Calculated properties

| Compound | Space group | Case | measured | Theory | Remark | ΔEf [eV atom⁻¹] |
|---|---|---|---|---|---|---|
| trigonal HfV₂CN₂ | P3m1, no. 156 | - | - | MACE-MPA-0 (machine-learned potential) | - | -1.0 |
| ilmenite-type TiSnO₃ | R3̄, no. 148 | - | - | PBEsol | - | -2.4 |
| trigonal Cd₂PCl | P3m1, no. 156 | - | - | PET-MAD-S 1.6 (machine-learned potential) | - | -0.5 |
| orthorhombic GaCuSeTe | I2₁2₁2₁, no. 24 | - | - | r2SCAN | - | -0.4 |
| BaPbBr6 | R-3m | - | - | WC | doubtful: it includes the strain energy of another functional's geometry | -1.2 |
| rhombohedral AlGaO₃ | R3, no. 146 | - | - | PBE | doubtful: it includes the strain energy of another functional's geometry | -2.4 |
| tetragonal ZnPtTaTi | P4mm, no. 99 | - | - | PET-MAD-S 1.6 (machine-learned potential) | - | -0.3 |
| CoCu | Pm-3m | - | - | SCAN | doubtful: it includes the strain energy of another functional's geometry | 0.3 |
| rhombohedral ScBiO₃ | R3c, no. 161 | - | - | LDA | doubtful: it includes the strain energy of another functional's geometry | -2.7 |
| tetragonal Au₃Se₂ | P4mm, no. 99 | - | - | PBEsol | - | 0.2 |
| orthorhombic Al₅Ag₃ | Amm2, no. 38 | - | - | PET-OMat-S (machine-learned potential) | - | 0.0 |
| tetragonal ordered KBr₀.₅I₀.₅ | P4/mmm, no. 123 | - | - | BLYP | - | -1.9 |
| PbGeSi14 | P-42m | - | - | PBEsol | - | 0.1 |
| TiHfSiGeTe₈ | - | two-dimensional crystal | - | PET-OMat-S (machine-learned potential) | - | -0.4 |
| orthorhombic NaBBr₄ | Cmcm, no. 63 | - | - | r2SCAN+D3(BJ) | doubtful: it includes the strain energy of another functional's geometry | -1.1 |
| WVO4 | Cmmm | - | - | r2SCAN | doubtful: it includes the strain energy of another functional's geometry | -2.4 |
| ZrHfSe₂Te₂ | - | two-dimensional crystal | - | WC | doubtful: it includes the strain energy of another functional's geometry | -1.1 |
| rhombohedral SnMgSb₂ | R3m, no. 160 | - | - | SevenNet-0 (machine-learned potential) | - | -0.1 |
| tetragonal Ta₃W₄ | I4mm, no. 107 | - | - | r2SCAN | doubtful: it includes the strain energy of another functional's geometry | 0.3 |
| monoclinic Sn₄Cu₃Au | C2/m, no. 12 | - | - | PW91 | - | 0.0 |
| LaYGa2O6 | R32 | - | - | PBE | - | -2.7 |
| orthorhombic Sn₂GeSiO₈ | Pmmm, no. 47 | - | - | LDA | doubtful: it includes the strain energy of another functional's geometry | -2.0 |
| monoclinic NbTi₃Hf₂N₆ | Cm, no. 8 | - | - | r2SCAN | - | -1.8 |
| orthorhombic Si₄C₃Ge | Amm2, no. 38 | - | - | SCAN | - | 0.2 |
| tetragonal TiScLa₂O₆ | P4/mmm, no. 123 | - | - | PBEsol | doubtful: it includes the strain energy of another functional's geometry | -3.5 |
| orthorhombic TaOTe | Cmmm, no. 65 | - | - | PBEsol | doubtful: it includes the strain energy of another functional's geometry | -1.2 |
| monoclinic ordered Sc₀.₇₅In₀.₂₅N | P2/m, no. 10 | - | - | LDA | doubtful: it includes the strain energy of another functional's geometry | -1.7 |
| tetragonal SnZrPb₂O₆ | P4/mmm, no. 123 | - | - | PBEsol | doubtful: it includes the strain energy of another functional's geometry | -2.1 |
| rhombohedral AlSc₃O₆ | R3, no. 146 | - | - | SevenNet-0 (machine-learned potential) | - | -3.4 |
| Ta2O5 | Cmmm | - | Ta2O5 (phase not stated): formation enthalpy = -2090 kJ/mol (298 K) | r2SCAN+rVV10 | doubtful: it includes the strain energy of another functional's geometry | -3.1 |
| monoclinic PdCoSi₂ | P2₁, no. 4 | - | - | WC | doubtful: it includes the strain energy of another functional's geometry | -0.5 |
| hexagonal CuBr | P6₃mc, no. 186 | - | CuBr (F-43m): formation enthalpy = -104.3 kJ/mol (298 K) | PBEsol | - | -0.3 |